Calculated properties

formula & symmetry & case & functional & remark & result \\
\hline
junction of one Al-terminated and one Al$_2$-terminated θ-CuAl$_2$(110) electrode separated by a layer of F with an areal density of 3.3 atoms nm⁻² & - & sequence from the lowest layer up, close-packed atomic rows parallel to each other & DFT (PBEsol) & the same calculation in r2SCAN missed its lab check; an idealized interface & interface-stack work of separation, weakest plane 1.76 J m-2 \\
GaN(0001), with OH on three in four of the top Ga atoms and H2O on the rest & - & (dimethylamino)trimethylsilane adsorbed, 1.05 nm² cell & transition-state theory on ωB97M-V//r²SCAN+rVV10 & not checked against measurements; the polar slab has an unscreened field; the slab has a lower form & Arrhenius parameter E$_a$ of molecular desorption at 250 °C 0.55 eV; log10 of the molecular desorption rate constant in s⁻¹ at 150 °C 11.3; log10 of the molecular desorption rate constant in s⁻¹ at 250 °C 12.5 \\
aqueous species TiO(H$_2$PO$_4$)(H$_2$O)$_4$⁺ & - & distorted octahedral, singlet, ligand bound by 1 phosphoryl O, protonated at phosphoryl O ×2; ligand, in any protonation state: phosphate & B3LYP-D4/C-PCM with no outer waters & - & d(O–H) of the most positively charged hydrogen 0.972 Å; zero-point energy (ZPE) 372.0 kJ mol⁻¹; titanium coordination number (CN) 6 \\
SnS-type monolayer SnS & - & strained by +2% along zigzag and clamped along armchair, atoms relaxed from a polar structure & HSE06 on r²SCAN+rVV10 geometries & not checked against measurements & in-plane 2D polarization 332 pC/m; effective charge per metal atom averaged over the polar displacement 4.1 e \\
gas-phase dissociative ionization e⁻ + SiMe(NC4H8) → Si(NC4H8)⁺ + CH3 + 2 e⁻ & - & ligand: pyrrolidino & CCSD(T)//ωB97X-D3(BJ) & not checked against measurements & thermochemical onset at 0 K 9.34 eV \\
GeSi3 & P-4m2 & Ir on Ge's site, an ordered alloy, with the pure elements as reservoirs & r²SCAN with HSE06 band edges & not checked against measurements & formation energy for E$_F$ in the middle of the band gap 0.34 eV; defect charge state q (E$_F$ at midgap) 1 e \\
the aqueous cleavage of the Si-Si bond of SiH(SiH3)2-SiH3 (a cluster model of silicon) by HF2⁻ & - & 3 further explicit waters, etchant at 1 mol/L, associative path & ωB97M-V/C-PCM//B3LYP-D4 & this method missed its lab check; the change with temperature is unreliable & log10(k$_{Eyring}$/s⁻¹) per bond at 80 °C with 1 mol/L etchant -5.2 \\
gaseous SiMe(NHMe)⁺ & - & doublet, cation of: methyl(methylamido)silicon & ωB97X-D3(BJ) & - & vibrational zero-point energy 2.511 eV \\
indium nitride & #186 & (0001) intrinsic stacking fault with ...ABABCBCB... stacking, electron concentration 10×10²⁰ cm⁻³ & DFT (r2SCAN) & not checked against measurements & fault energy per unit area 35.2 mJ/m² \\
gas-phase dissociation AlF3(SMe2) → AlF3 + Me2S & - & - & r²SCAN-D4//ωB97X-D3(BJ) & not checked against measurements & energy required to break the bond at T = 0 K 1.36 eV \\
oxygen vacancy in amorphous mixed In–Zn oxide, metal ratio In:Zn = 1:1 & - & sample #7 (162 atoms), Fermi level at the CBM, relative to ½O$_2$ & DFT (r2SCAN) & a learned potential made the glass; not checked against measurements; corrected for the glass's own relaxation & E$_{form}$,min + E$_{mig}$ (long-range), charge +2 2.62 eV \\
gas-phase reaction MoCl4(NCMe)2 + H2 → MoHCl3(NCMe)2 + HCl & - & NCMe: acetonitrile & transition-state theory on ωB97M(2)//PBE0-D3(BJ) & not checked against measurements; oxidative addition wasn't searched & log10 of the reaction frequency per molecule (s⁻¹) in 100 Pa of co-reactant at 200 °C -11.4; log10 of the reaction frequency per molecule (s⁻¹) in 100 Pa of co-reactant at 300 °C -8.8; log10 of the reaction frequency per molecule (s⁻¹) in 100 Pa of co-reactant at 400 °C -6.9 \\
reaction IrH(PF3)4(g) + 5/2 (CH3)2NNH2(g) → Ir(s) + 2 HN(CH3)2(g) + 4 PF3(g) + HCN(g) + 2 NH3(g) & - & - & r²SCAN+rVV10//rev-vdW-DF2 & this method missed its lab check, putting depositions too far uphill & E$_{elec}$(products) − E$_{elec}$(reactants) 1.48 eV; Δ$_r$G at 200 °C, p$_i$ = 1 bar for every gas -3.09 eV; Δ$_r$G at 300 °C, p$_i$ = 1 bar for every gas -3.97 eV; Δ$_r$G at 400 °C, p$_i$ = 1 bar for every gas -4.84 eV \\
Mo(110) at a terrace loading of 3.6 Br/nm² & - & etch step *MoBr + *Br → MoBr2(g) (the Mo is an adatom, and takes Br from the terrace), cell area 1.12 nm² & transition-state theory on rev-vdW-DF2//r²SCAN+rVV10 & not checked against measurements; the products lie above the transition state & base-10 logarithm of the rate constant over the barrier, in s⁻¹, at 25 °C 8.9; base-10 logarithm of the rate constant over the barrier, in s⁻¹, at 250 °C 10.5; base-10 logarithm of the rate constant over the barrier, in s⁻¹, at 600 °C 11.3 \\
gaseous SnCl3(NC4H8) & - & name: trichloro(pyrrolidino)tin & r²SCAN-D4//ωB97X-D3(BJ) & not checked against measurements; the ion is at best metastable & IP_ad 7.75 eV \\
AlF$_2$/Ru(0001) & - & - & rev-vdW-DF2 & this method missed its lab check & formation energy w.r.t. Al(s) + HF(g) + H$_2$(g) -4.00 eV \\